DFT results

formula & case & theory & remark & passivation energy relative to molecular O₂ and N₂, E_F at Al₀.₂₅Ga₀.₇₅N mid-gap, negative when exothermic [eV] \\
\hline
Si₂=O• centre in place of the Si₂=N• dangling bond near the interface of Si₃N₄ on the polar faces of Al₀.₂₅Ga₀.₇₅N & 1.8 Å into the amorphous Si3N4 from interface 2, the N face, (000-1), of Al0.25Ga0.75N against Si3N4 & DFT-HSE06 & one site in one model; not checked against measurements & -4.34 \\